Simulation summary

compound; space group; case; functional; remark; result; measured
InBN2; P3m1; -; PET-OMAD-S (machine-learned potential); without LO-TO splitting; maximum zone-center phonon frequency (no LO-TO splitting) 1132 1/cm; -
Y4O4SeTe; C2/m; -; LAK; doubtful: it includes the strain energy of another functional's geometry; ΔHf -3.27 eV/atom; -
InSe; Pnnm; on the lattice of InS; SCAN; -; theoretical Eg 0.33 eV; unstrained InSe (phase not stated): band gap = 1.2 eV (approximate)
ordered RuGe0.25Si0.75; R3; -; DFT-r2SCAN; without LO-TO splitting; maximum zone-center phonon frequency (no LO-TO splitting) 436 1/cm; -
4H-CdTe; P6_3mc; -; r2SCAN+D3(BJ); -; theoretical Eg 1.32 eV; CdTe (phase not stated): band gap = 1.5 eV (rounded value)
Fe2PBr; R-3m; -; AM05; doubtful; "density of electronic states g(E) within roughly 0.2 eV on either side of the Fermi level 0.615 states/eV per atom; spin polarization near the Fermi level -67.73 %"; -
Sn6Mn6Sc; P6/mmm; spins ferromagnetic; DFT-r2SCAN; doubtful: it includes the strain energy of another functional's geometry; ΔHf -0.12 eV/atom; -
NbWSe4; -; sheet; DFT-PBEsol; -; density of electronic states g(E) within roughly 0.2 eV on either side of the Fermi level 0.530 states/eV per atom; -